Crystal	Symmetry	Case	Method	Remark	Result
CHCHCCH(ads) on hex. MoSi<sub>2</sub>(10-11) (Si-term.)	-	-	rev-vdW-DF2	-	q<sub>Bader</sub>(ads) -2.81 e; change in work function due to adsorption of one adsorbate per 1.07 nm² -0.62 eV; largest harmonic frequency of the adsorbed species 3021 1/cm
amorphous InGaZnO<sub>4</sub> generated with a cooling rate of 3 K/ps	-	O atom (neighbours In at 2.05 Å (which has 5 O), In at 2.06 Å (4 O), In at 2.17 Å (5 O); 3.0 Å from the defect) at an O vacancy (charge +2; the missing O was bonded to 2 In, 1 Ga and 1 Zn; nearest metals In at 2.4 Å, In at 2.5 Å, Zn at 2.5 Å, Ga at 2.9 Å and Ga at 3.4 Å)	LAK ΔSCF on r2SCAN geometries	not checked against measurements; a learned potential made the glass; without the cell's charged background, about 0.2 eV higher per unit of positive charge	core-electron binding energy shift ΔCEBE of O 1s from the O mean in the defect-free film 0.14 eV
bare platinum(111)	-	tetrakis(dimethylamido)hafnium adsorbed on a full inhibitor layer of acetylacetone (enol) (bound by Hacac → C5H7O2* + ½ H2; 2.4 per nm²), cell footprint 1.67 nm²	transition-state theory on r2SCAN+rVV10	not checked against measurements; with estimated vibrations	log10[k<sub>des</sub>,mol (s⁻¹)] at 150 °C 12.3
gas-phase dissociative electron attachment e⁻ + C5F12 → n-C4F9 + CF3⁻	-	parent molecule: perfluoropentane	PBE0-D3(BJ)//ωB97X-D3(BJ)	not checked against measurements	thermochemical reaction threshold ΔE(0 K) 2.09 eV
cyclo[CH(SiH<sub>3</sub>)CHCHCHCH] adsorbate on PtSi(011) with Si termination (axes b < a < c)	-	-	optB88-vdW//rev-vdW-DF2	the same calculation in rev-vdW-DF2 missed its lab check on binding energies	harmonic ΔG<sub>ads</sub> at 200 °C, 10 Pa -0.60 eV; harmonic ΔG<sub>ads</sub> at 300 °C, 10 Pa -0.31 eV; harmonic ΔG<sub>ads</sub> at 400 °C, 10 Pa -0.02 eV
missing O atom with S added, near the boundary of amorphous Al<sub>2</sub>O<sub>3</sub> on amorphous InGaZnO<sub>4</sub>	-	depth in a-Al<sub>2</sub>O<sub>3</sub> = 5.1 Å, relative to interface 1	HSE06 hybrid DFT	one site in one model; this method missed its lab check	E(+2/0) − E<sub>V</sub>, with E<sub>V</sub> of amorphous InGaZnO<sub>4</sub> 1.92 eV
amorphous In-Ga-Zn-O (In:Ga:Zn = 2:1:2)	-	O atom (bonded to 4 In; 3.29 Å from the defect) at interstitial H (charge -1; as a hydroxyl; nearest metals Ga at 2.3 Å, In at 2.4 Å, In at 2.6 Å, Zn at 2.7 Å and In at 2.9 Å)	HSE06 on r2SCAN geometries	such values missed their lab check; a learned potential made the glass; metals trap two of the electrons, and in HSE06 such forms are almost never as stable as charge +1	¹⁷O quadrupolar coupling constant C_Q -1.51 MHz
WSi2	I4/mmm	C11b structure, in shear on (110) along [1-11], other stresses relaxed	r2SCAN meta-GGA	-	elastic strain energy per atom at a shear strain of 21% 316.7 meV per atom; elastic strain energy per atom at a shear strain of 24.5% 404.3 meV per atom; elastic strain energy per atom at a shear strain of 28% 491.4 meV per atom